hexagonal Ba2C6IrSi (P-6m2) was studied in r2SCAN, from the optical spectrum, where its intraband plasma frequency equals 4.22 eV.
Within PBEsol, from the optical spectrum, hexagonal strontium palladium boride SrPd3B2 (P6/mmm) (wavelength: 532, thickness: 10) is found to have an intraband plasma frequency of 4.44 eV.
monoclinic lithium calcium silicide Li2CaSi3 (P2/c) was studied in r2SCAN, from the optical spectrum, where its intraband plasma frequency equals 2.35 eV.
orthorhombic calcium nickel germanide CaNiGe (Pnma) (wavelength: 350, thickness: 10) was studied in PBEsol, from the optical spectrum, where its intraband plasma frequency equals 3.58 eV.